CdCoTc<sub>2</sub>O<sub>6</sub> in #148 / r2SCAN+U / theoretical VBM–CBM gap: 1.42 eV
Cu<sub>3</sub>Fe<sub>2</sub>CrO<sub>6</sub> in #12 / r2SCAN+U / theoretical VBM–CBM gap: 1.23 eV
HfZr<sub>2</sub>Ir<sub>3</sub>Sb<sub>3</sub> in #44 / r2SCAN / theoretical VBM–CBM gap: 1.69 eV
Li<sub>2</sub>Ni<sub>2</sub>TiO<sub>5</sub> in #15 / r2SCAN+U / theoretical VBM–CBM gap: 2.88 eV
ZrP<sub>2</sub>S<sub>6</sub> in #84 / r2SCAN+rVV10 / theoretical VBM–CBM gap: 1.91 eV
CaY<sub>3</sub>N<sub>3</sub> in #221 / HSE06 / theoretical VBM–CBM gap: 0.00 eV
Tl<sub>2</sub>InBr<sub>3</sub> in #63 / DD-RSH-CAM with spin-orbit coupling / theoretical VBM–CBM gap: 2.54 eV
Ca<sub>3</sub>Ir<sub>4</sub>Sb<sub>4</sub> in #217 / r2SCAN / theoretical VBM–CBM gap: 0.00 eV